(GdxLa1−x)2CuO4 (x = 0.125) [I4/mmm, no. 139], random solid solution | r2SCAN | volume 14.2 Å³ per atom
SnxMo1−xS2 (x = 0.952) [P-3m1, no. 164], random solid solution | r²SCAN+rVV10 | volume 23.0 Å³ per atom